DFT results

We ran r²SCAN on a Sb substitutional on Sn in SnGe11 (Cm) (1 in every 4 substituted) and found that its substitution energy E_sub is 0.63 eV.

When the (010) face of ScYO4 (Cm) (5.3 Å thick film) is calculated with HSE, the calculated E_gap is 3.61 eV.

When a neutral Zr vacancy in ZrRh2Cu (Fm-3m) (32-atom cell, from the pure elements) is calculated with r²SCAN, the energy of formation is 4.46 eV.

We ran BEEF-vdW on the neutral Ag self-interstitial in AgY2Mg (Fm-3m) (supercell size: 32 atoms) and found that its near-Fermi-level density of states (DOS, window half-width ≈ 0.4 eV) is 1.034 states/eV per atom.

We ran r²SCAN on a S substitutional on Se in Sb2Se2Te (R-3m) (1 in every 14 substituted) (remark: doubtful: it includes the strain energy of another functional's geometry) and found that its substitution energy E_sub is 0.12 eV.

When a neutral Si monovacancy (next to 4 Hf, 4 Si and 1 Ti) in NbTiHfSi6 (Cm) (36-atom simulation cell, with respect to the elemental phases) is calculated with HSE (remark: doubtful: it includes the strain energy of another functional's geometry), the energy of formation is 1.78 eV.

When a Re substitutional on Mo in MoTa7 (P4/mmm) (1 in every 4 substituted) is calculated with r²SCAN+SOC (remark: doubtful: it includes the strain energy of another functional's geometry), the substitution energy E_sub is -0.71 eV.

When a Se substitutional on Cl (site 1 of 3) in Ru2Cl5Br (Amm2) (1 in every 20 substituted) is calculated with rev-vdW-DF2, the near-Fermi-level density of states (DOS, window half-width ≈ 0.4 eV) is 0.711 states/eV per atom.